Simulation summary

KRu2S6 in Fd-3m, at a pressure of 8 GPa
functional: PBE
DOS within ~0.4 eV of E_F: 0.810 states/eV per atom

FePd2Pt in Fmmm, ferromagnetic configuration
functional: BLYP
DOS within ~0.4 eV of E_F: 0.901 states/eV per atom
DOS spin polarization near E_F: -28.44 %
largest atomic spin magnetic moment: 3.200 Bohr magnetons

skutterudite iron triantimonide
functional: revPBE
DOS within ~0.4 eV of E_F: 0.709 states/eV per atom
DOS spin polarization near E_F: -74.95 %
largest atomic spin magnetic moment: 1.059 Bohr magnetons

TaCuAl10 in R-3
functional: PBEsol
DOS within ~0.4 eV of E_F: 0.425 states/eV per atom